formula & space group & system & theory & remark & result \\
\hline
Al3 Ga2 In1 P6 & P3m1, #156 & - & DFT (LDA) & - & hole mass (harmonic mean over directions) 0.360 m_e \\
B5P3AsSb & R3m & - & PBE0 & - & volume 13.2 Å³ per atom \\
SnSe2 & R-3m & - & r2SCAN+D3(BJ) & - & median energy of the optical transitions 4.829 eV; energy relative to the octahedral (1T) structure 5.80 meV/atom \\
Al1 Ba1 Ca1 Cu1 & R3m, #160 & - & DFT-PBEsol & - & energy of formation -0.11 eV per atom \\
Ba1 C2 Fe2 & I4/mmm, #139 & +1.5% biaxial strain in the (001) plane & MACE-MPA-0 (machine-learned potential) & without LO-TO splitting & top optical phonon 552 cm⁻¹ \\
ordered Zn1.5Cd0.5GaPN4 & P1, #1 & - & SG4 & - & mean electron mass 0.28 electron masses \\
ordered Mg0.25Cd0.75S0.5Se0.5 & R3m, #160 & - & SG4 & without LO-TO splitting & top optical phonon 312 cm⁻¹ \\
Ge4 Mg1 Se5 & C2/m, #12 & - & DFT-r2SCAN & - & energy of formation -0.38 eV per atom \\